Task: estimate the DFT-LDA result for $\mathrm{Te_{i}}^{0}$ in ordered Cd$_{0.5}$Zn$_{0.5}$Te in R3m (-3% biaxial strain in the (0001) plane (cubic {111}), 28-atom supercell, referenced to the pure elements) (remark: doubtful: it includes the strain energy of another functional's geometry).
Answer: formation energy 1.79 eV

Q: What does AM05 give for a neutral Au vacancy (next to 6 Ba and 1 Pt) in Ba6PtAu2Zn in R3 (30-atom cell, from the pure elements) (remark: doubtful: it includes the strain energy of another functional's geometry)?
A: The formation energy is 1.09 eV.

Task: estimate the r2SCAN meta-GGA result for $\mathrm{v_{Mg}}^{0}$ in CoRh$_{5}$Mg$_{2}$B$_{2}$ in P4/mbm (40-atom supercell, referenced to the pure elements).
Answer: formation energy 3.08 eV

Q: What does SevenNet-0+D3(BJ) (machine-learned potential) give for the point defect Va_{La}× in LaAlGeO5 in C2/c (32-atom cell, from the pure elements)?
A: The formation energy is 13.18 eV.

Task: estimate the HSE06 hybrid DFT result for a neutral H interstitial in In3Ga3PSb5 in Cm (36-atom cell, from the pure elements) (remark: doubtful: it includes the strain energy of another functional's geometry).
Answer: formation energy 1.65 eV

Q: What does SevenNet-0 (machine-learned potential) give for a neutral Pt vacancy in Pt3Te8 in R-3 (33-atom cell, Te-rich) (remark: doubtful: it relaxed to a cell whose proportions differ from the given one's by over 8%)?
A: The formation energy is -0.01 eV.

Task: estimate the HSE06 hybrid DFT result for $\mathrm{v_{Zn}}^{0}$ (12-fold site) in Zn$_{8}$Pd$_{4}$Y in C2/m (26-atom supercell, referenced to the pure elements) (remark: doubtful: it includes the strain energy of another functional's geometry).
Answer: formation energy 1.35 eV

Task: estimate the r2SCAN meta-GGA result for a neutral Zr vacancy (site 2 of 2) in ScZr3Pd12 in P4/mmm (32-atom cell, from the pure elements).
Answer: formation energy 4.77 eV

Task: estimate the HSE06 hybrid DFT result for a neutral La vacancy (8-fold site) in La5Sb3Br in P63/mcm (36-atom cell, from the pure elements) (remark: doubtful: it includes the strain energy of another functional's geometry).
Answer: formation energy 1.62 eV

Q: What does r2SCAN meta-GGA give for a neutral Fe-on-Ni antisite in FePt4Ni4 in I4/mmm (27-atom cell, from the pure elements)?
A: The formation energy is -0.36 eV.

Task: estimate the HSE06 hybrid DFT result for $\mathrm{v_{Sr}}^{0}$ in Al$_{4}$AgPt$_{3}$Sr$_{2}$ in P-4m2 (30-atom supercell, referenced to the pure elements) (remark: doubtful: it includes the strain energy of another functional's geometry).
Answer: formation energy 3.05 eV

Task: estimate the DFT (PBEsol) result for a neutral Zn vacancy (next to 7 Ca, 1 Sr and 6 Zn) in SrCa5Zn6 in C2/m (36-atom cell, from the pure elements).
Answer: formation energy 0.67 eV

Q: What does r²SCAN+SOC give for a neutral Ag vacancy (site 3 of 4) in Ag9Al2Sn in P4/mmm (24-atom cell, from the pure elements) (remark: doubtful: it includes the strain energy of another functional's geometry)?
A: The formation energy is 0.84 eV.

Q: What does HSE06 hybrid DFT give for $\mathrm{v_{Sn}}^{0}$ (site 1 of 3) in Rh$_{6}$BSn$_{4}$ in P6$_{3}$/mmc (44-atom supercell, referenced to the pure elements) (remark: doubtful: it includes the strain energy of another functional's geometry)?
A: The formation energy is 4.11 eV.

Task: estimate the MS0 result for $\mathrm{v_{Mg}}^{0}$ in ordered Mg$_{0.5}$Hg$_{0.5}$Se in I-42d (32-atom supercell, referenced to the pure elements) (remark: doubtful: it includes the strain energy of another functional's geometry).
Answer: formation energy 4.95 eV

Q: What does MACE-MPA-0 (machine-learned potential) give for $\mathrm{v_{Ni}}^{0}$ in Ga$_{3}$NiRh$_{2}$ in P4/mmm (24-atom supercell, referenced to the pure elements)?
A: The formation energy is 0.52 eV.

Task: estimate the r²SCAN+rVV10 result for $\mathrm{v_{Pd}}^{0}$ in Zn$_{2}$CuPd in P4/mmm (32-atom supercell, referenced to the pure elements).
Answer: formation energy 1.75 eV

Task: estimate the r²SCAN+SOC result for $\mathrm{Zn_{Mg}}^{0}$ in ZnPt$_{2}$MgSr in I-4m2 (25-atom supercell, referenced to the pure elements) (remark: doubtful: it includes the strain energy of another functional's geometry).
Answer: formation energy 0.34 eV

Task: estimate the DFT (PBEsol) result for a neutral As-on-P antisite (site 4 of 4) in In6AlP4As3 in Cm (42-atom cell, from the pure elements).
Answer: formation energy 0.13 eV

Task: estimate the HSE06 hybrid DFT result for a neutral S vacancy in a sheet of HfTiSSe3 (36-atom cell, from the pure elements) (remark: doubtful: it includes the strain energy of another functional's geometry).
Answer: formation energy 2.54 eV

Q: What does HSE06 hybrid DFT give for a neutral Nb-on-Hf antisite (site 2 of 3) in Hf3Ta4NbC8 in Cm (48-atom cell, from the pure elements) (remark: doubtful: it includes the strain energy of another functional's geometry)?
A: The formation energy is 0.85 eV.

Q: What does DFT-LDA give for $\mathrm{H_{i}}^{0}$ in Al$_{2}$GaAg$_{3}$ in Pmmn (24-atom supercell, referenced to the pure elements) (remark: doubtful: it includes the strain energy of another functional's geometry)?
A: The formation energy is 0.46 eV.

Task: estimate the r²SCAN+D3(BJ) result for $\mathrm{v_{B}}^{0}$ in MgB$_{2}$F$_{8}$ in C2/m (33-atom supercell, referenced to the pure elements).
Answer: formation energy 14.08 eV

Task: estimate the r²SCAN+D3(BJ) result for a neutral Sn interstitial in Hf2SnSe5Te in Cm (27-atom cell, from the pure elements).
Answer: formation energy 0.18 eV

Q: What does r2SCAN meta-GGA give for $\mathrm{Co_{i}}^{0}$ in CoHfSi in Pnma (24-atom supercell, referenced to the pure elements)?
A: The formation energy is 2.59 eV.

Q: What does HSE06 hybrid DFT give for $\mathrm{S_{Mg}}^{0}$ in Zn$_{2}$MgSSe$_{2}$ in I-4m2 (54-atom supercell, referenced to the pure elements)?
A: The formation energy is 4.82 eV.

Q: What does r2SCAN meta-GGA give for $\mathrm{La_{i}}^{0}$ in ordered LaNi$_{2}$In$_{0.5}$Ga$_{1.5}$ in P-4m2 (30-atom supercell, referenced to the pure elements)?
A: The formation energy is 2.35 eV.

Task: estimate the HSE06 hybrid DFT result for $\mathrm{v_{Ti}}^{0}$ in WNbTiN$_{3}$ in P-6 (36-atom supercell, referenced to the pure elements) (remark: doubtful: it includes the strain energy of another functional's geometry).
Answer: formation energy 5.62 eV

Task: estimate the MACE-MPA-0 (machine-learned potential) result for $\mathrm{Te_{Pt}}^{0}$ in Pd$_{2}$PtTe$_{3}$Se$_{3}$ in P3m1 (36-atom supercell, referenced to the pure elements).
Answer: formation energy 1.58 eV

Task: estimate the DFT (PBEsol) result for a neutral Al vacancy (next to 8 Al, 2 Mo and 2 Ti) in TiWMoAl9 in Fmm2 (36-atom cell, from the pure elements).
Answer: formation energy 1.46 eV

Task: estimate the r²SCAN+D3(BJ)+SOC result for $\mathrm{v_{Pd}}^{0}$ in PdHf$_{2}$H$_{2}$ in I4/mmm (25-atom supercell, referenced to the pure elements) (remark: doubtful: it includes the strain energy of another functional's geometry).
Answer: formation energy 2.65 eV

Task: estimate the PET-OMat-S (machine-learned potential) result for $\mathrm{v_{S}}^{0}$ in Sn$_{2}$PbSSe$_{2}$ in I4/mmm (30-atom supercell, referenced to the pure elements).
Answer: formation energy 2.14 eV